Computed values

At the vdW-DF-C09 level, the (112̄0) face of Pb₄SnTe₅ (lead tin telluride) (space group No. 166) (t_film = 9.1 Å) shows an IP of 4.72 eV. At the rVV10 level, a 2D slab of HfSSe (space group No. 156) (3 ML) shows an IP of 5.81 eV. At the DFT-PBEsol level, the (0001) surface of alpha-Ga2O3 (space group R-3c) (6.7 Å film) shows an IP of 7.21 eV. At the HSEsol level, a 2D slab of epsilon-MoO₃ (2 ML) shows an IP of 9.62 eV. Measurements on MoO3 (Pnma) find an ionisation energy of 9.5 eV. According to DFT (r2SCAN), a slab cut parallel to the (111) plane of SrF₂ (strontium fluoride) (~10 Å thick) has an IP of 8.15 eV. According to DFT (r2SCAN), ferroelectric LiTaO₃ (112̄0) (space group No. 161) (t_film = 10.4 Å) has an IP of 7.13 eV. At the hybrid DFT (HSE06) level, a neutral sulfur vacancy (site 1 of 3) in a sheet of ordered HfS₁.₅Se₀.₅ (supercell of 36 atoms) (remark: doubtful) shows an IP of 4.81 eV. At the DFT (r2SCAN) level, the (11-20) surface of Ga3AlAs4 (space group R3m) (8.0 Å film) shows an IP of 5.32 eV. At the DFT-PBEsol level, ordered Hf₀.₅Ti₀.₅O₂ (100) (space group No. 12) (t_film = 10.1 Å) shows an IP of 6.01 eV. According to DFT-PBEsol, the (11-20) surface of CdZnS2 (space group P3m1) (5.9 Å film) has an IP of 6.14 eV. At the DFT-PBE level, a 2D slab of BiSb₃Se₃Te₃ (remark: doubtful) shows an IP of 5.05 eV. At the hybrid DFT (HSE06) level, ordered Sn₀.₅Ge₀.₅O₂ (100) (space group No. 113) (t_film = 4.7 Å) shows an IP of 9.69 eV. According to DFT (LDA), the (11-20) surface of alpha-GeTe (space group R3m) (6.3 Å film) has an IP of 5.30 eV. According to HSE06@PBE, ordered Hf₀.₅Zr₀.₅O₂ (010) (space group No. 59) (t_film = 5.4 Å) has an IP of 5.90 eV. At the DFT-PBEsol level, monoclinic Ga₂S₃ (010) (space group No. 9) (t_film = 13.1 Å) shows an IP of 6.15 eV. According to r2SCAN+D3(BJ)-ATM, Ca₂NCl (112̄0) (space group No. 166) (t_film = 5.4 Å) has an IP of 2.78 eV.